V_O defect in amorphous In-Ga-Zn oxide, In/Ga/Zn = 4/2/3, averaged over O sites with O–In coordination number 3 by r²SCAN (remark: a learned potential made the glass; not checked against measurements) → energy relative to the average O site (charge +2) 0.05 eV
interstitial H in amorphous InGaZnO4 of low density (5.24 g/cm³), mean over O sites bonded to 2 In + 1 Ga + 1 Zn by r²SCAN (remark: a learned potential made the glass; not checked against measurements) → energy relative to the average O site (charge +1) 0.14 eV